Calculations on TaO(AsO₄) [C2, #5] with DFT-r2SCAN yield a magnetic moment per atom of 0.00 Bohr magnetons per atom.
With DFT-r2SCAN, we obtain for Zn₃GaAl₄ [R3m, #160] a magnetic moment per atom of 0.00 Bohr magnetons per atom.
Calculations on PuNbO₅ [C2/m, #12] with DFT-r2SCAN yield a magnetic moment per atom of 0.00 Bohr magnetons per atom.
Calculations on CaZn₂Si₄As₆ [P312, #149] with DFT-PBEsol yield a magnetic moment per atom of 0.00 Bohr magnetons per atom.
With DFT-r2SCAN, we obtain for Sr₄HgAl₆O₁₄ [P4₂/mnm, #136] a magnetic moment per atom of 0.00 Bohr magnetons per atom.
Calculations on MnCr₂O₆ [P4₂/mnm, #136] with DFT-r2SCAN yield a magnetic moment per atom of 0.78 Bohr magnetons per atom.
Calculations on CsHf₆(CN₂)₂F₂₁ [C2/m, #12] with r²SCANh yield a magnetic moment per atom of 0.00 Bohr magnetons per atom.
With r²SCAN+U+rVV10, we obtain for CuGaCl₄ [P4̄2c, #112] a magnetic moment per atom of 0.00 Bohr magnetons per atom.
With DFT-r2SCAN, we obtain for Rb4KTlCd2Ga2Se8 [P21] a magnetic moment per atom of 0.00 Bohr magnetons per atom.
With DFT-r2SCAN, we obtain for TlAgZn2As2S6 [I222] a magnetic moment per atom of 0.00 Bohr magnetons per atom.
Calculations on ReOsB₄ [Amm2, #38] with DFT-r2SCAN yield a magnetic moment per atom of 0.00 Bohr magnetons per atom.
Calculations on Fe11Co5 [P4/mmm] with DFT-r2SCAN yield a magnetic moment per atom of 2.42 Bohr magnetons per atom.
Calculations on K₅CuO₂(O₂) [P2₁2₁2₁, #19] with r²SCAN+U yield a magnetic moment per atom of 0.00 Bohr magnetons per atom.
With vdW-DF-cx, we obtain for 1T-HfSe2 [P-3m1] a magnetic moment per atom of 0.00 Bohr magnetons per atom.
Calculations on Mg2B2O5 [P-1] with DFT-r2SCAN yield a magnetic moment per atom of 0.00 Bohr magnetons per atom.
With DFT-r2SCAN, we obtain for Ra₂Pd₂Au [Cmmm, #65] a magnetic moment per atom of 0.00 Bohr magnetons per atom.